DFT results

At the DFT-r2SCAN level, the (112) surface plane of orthorhombic rhodium vanadate in Cmcm (a half-occupied layer of O termination above a half-occupied layer of O and O) shows a mean tensile surface stress (τ11 + τ22)/2 of 0.1 N/m. According to DFT-HSE06, the (010) surface of CsUO2(SeO3)Cl in P21/c (ending in half a plane of Cs over O, Cl, 2 O, USe, O, O, O, O, USe, 2 O, Cl, O, 2 Cs and O, from the bulk band edges) has a conduction band minimum below the vacuum level of 3.32 eV. At the DFT-r2SCAN level, the (100) surface of TmOsB4 in Pbam (ending in B (out of TmOsB) over B, TmOs (out of TmOsB) and B) shows a perpendicular relaxation of the outermost boron atoms away from the slab's central plane of -0.34 Å. At the r²SCAN+rVV10 level, the (0001) surface plane of γ-gallium selenide in R3m (Se termination above Ga, from the bulk band edges) shows a conduction band minimum below the vacuum level of 3.84 eV. When GaSe (phase not stated) is measured, the electron affinity is 3.35 eV.